DFT results

Formula; Symmetry; Functional; Remark; Formation energy [eV per atom]
Ti3MgC; Pm-3m, cubic; HSE06; doubtful: it includes the strain energy of another functional's geometry; -0.40
CaRuRhAs2; I-4m2, tetragonal; vdW-DF2; doubtful: it relaxed to a cell whose proportions differ from the given one's by over 8%; -0.60
Sn2Se; P63/mmc, hexagonal; RPA@r2SCAN; -; -0.06
Ca2CdIn; P4/mmm, tetragonal; HSE06; doubtful: it includes the strain energy of another functional's geometry; -0.42
CsAuO2; C2/m, monoclinic; r2SCAN+rVV10; doubtful: it relaxed to a cell whose proportions differ from the given one's by over 8%; -0.85
Ba2LaSbO6; Fm-3m, cubic; HSE06; doubtful: it includes the strain energy of another functional's geometry; -2.72
InGaAl4P2As4; Cm, monoclinic; r2SCAN; -; -0.58
Cd3ZnO4; Cmmm; AM05; -; -1.15
Sc2GaN3; C2/m, monoclinic; PET-OMAD-S (machine-learned potential); -; -1.43
SrPdAuAg; I-4m2, tetragonal; rev-vdW-DF2; doubtful: it includes the strain energy of another functional's geometry; -0.35
Ba2SrZn3O6; C2, monoclinic; HSE06; -; -2.12
Mg3PI3; Pm; r2SCAN; -; -1.10
Cu2Ga2Te3S; C2, monoclinic; r2SCAN; -; -0.41
HfTiNbAu; P4mm; PBEsol; -; -0.29
LiBiCl6; P312; HSE06; -; -0.82
KYSSe; R3m; TPSS; -; -1.93
BeCu2GeSe4; I-42m, tetragonal; WC; doubtful: it includes the strain energy of another functional's geometry; -0.35
Sn2GeSiO8; Cmmm, orthorhombic; PBEsol; -; -1.95
WRuNi2; P4/mmm; r2SCAN; -; -0.01
CaZn2Ga3; P6/mmm, hexagonal; r2SCAN+SOC; -; -0.23
Ga5P4Sb; R3m, rhombohedral; SCAN; doubtful: it includes the strain energy of another functional's geometry; -0.34
InGa3P2Sb2; P-4m2, tetragonal; PBEsol; -; -0.15
RuWCN; I41md, tetragonal; PBEsol; -; 0.29
InB3AsPSb2; P1, triclinic; SOGGA11; -; 0.27
Ir2ZnGa; P4/mmm; r2SCAN; -; -0.39
CsKIn2O2; Cm, monoclinic; PBEsol; -; -1.10
SbN2SeS; C2/m, monoclinic; r2SCAN+D3(BJ); -; -0.11
Ti2Mn2AlGa3; I4mm; r2SCAN; doubtful; -0.38
ZnZr3Ti2; P4/mmm, tetragonal; PET-OMat-S (machine-learned potential); -; -0.05
BiSe2S3F; P1; LDA; -; -0.47
Lu2HfIr3Co3In3; Imm2; rev-vdW-DF2; "not the ground state; doubtful: it includes the strain energy of another functional's geometry"; -0.42
Zr2PtS4Se2; C2/m, monoclinic; r2SCAN; doubtful: it includes the strain energy of another functional's geometry; -1.28